[DFT-LDA] Zn3Se2Te (010) in Cc, 18.4 Å slab (remark: doubtful: it includes the strain energy of another functional's geometry): surface energy = 0.45 J/m²
[vdW-DF2] VCuO3 (010) in Cm, 11.0 Å slab (remark: doubtful: it includes the strain energy of another functional's geometry): surface energy = 0.81 J/m²
[DFT-LDA] Ni3W (0001) in P6_3/mmc, 4.2 Å slab (remark: doubtful: it includes the strain energy of another functional's geometry): surface energy = 2.87 J/m²
[DFT (PBEsol)] Ti2Se3 (010) in P2_1/m, 7.0 Å slab: surface energy = 0.84 J/m²
[DFT (PBEsol)] AlBiS2 in R-3m, (11-20) surface, 8.7 Å film: surface energy = 0.60 J/m²
[AM05] Pt3Rh2 (001) in I4/mmm, 9.7 Å slab (remark: doubtful: it includes the strain energy of another functional's geometry): surface energy = 2.28 J/m²
[DFT (PBEsol)] AlIn2 (010) in Fddd, 7.2 Å slab: surface energy = 0.61 J/m²
[HSE06 hybrid DFT] Rh3Mn2Si (010) in Cmmm, 6.3 Å slab (remark: doubtful: it includes the strain energy of another functional's geometry): surface energy = 1.99 J/m²